DFT results

Task: estimate the r2SCAN with HSE06 band edges result for Er3Si5 on a GaSb (110) substrate (remark: this method failed a lab check: a barrier's change between two contacts on one III–V crystal; this method failed a lab check: a barrier's change between two nitrides or other such compounds on Si or Ge; 4f levels left out).
Answer: Φ_Bn 0.07 eV and Φ_Bp 0.46 eV

Q: What does r²SCAN give for Al_Si at the Pt2Si(001)/Si(001) interface (1.69×10¹⁴ per cm²) (remark: the contact is strongly strained; an idealized interface; this method failed its lab check)?
A: The impurity energy at the interface relative to the Si interior is -1.29 eV, the interface segregation energy with respect to a bulk-like site in Pt2Si is 0.04 eV and the energy to move the dopant from the silicon interior to the Pt2Si interior is -1.34 eV.

Task: estimate the r2SCAN+rVV10 with HSE06 band edges result for Mg (10-10)/1L-WSi2N4 (remark: this method failed a lab check: a barrier's change between two contacts, against spectra).
Answer: Φ_Bn 0.44 eV and Φ_Bp 2.254 eV

Q: What does r2SCAN+rVV10 with HSE06 band edges give for a P63/mmc WSe2 (0001)/P4/nmm LaCuOS (001) junction?
A: The VBO (film relative to the substrate) is -0.48 eV and the CBO (film relative to the substrate) is -1.92 eV.

Task: estimate the r2SCAN+rVV10 result for Zn(0001) on SiC(11−20) (4H structure) (remark: this method failed its lab check).
Answer: W_sep 1.52 J m-2, W_adh (upper limit 2 × metal surface energy) 1.15 J m-2 and Young–Dupré contact angle 0 deg

Task: estimate the r2SCAN+rVV10 with HSE06 band edges result for Co (0001) on top of tetragonal zirconia-structured ZrO2 (101).
Answer: Φ_Bn 1.96 eV

Q: What does r2SCAN+rVV10 give for Pb (001) on top of CaMoO4 (112)?
A: The metal–substrate distance is 1.93 Å.

Q: What does r2SCAN+rVV10 give for Cu (001) on top of α-silicon nitride-structured Si3N4 (10−10)?
A: The metal–substrate distance is 1.69 Å.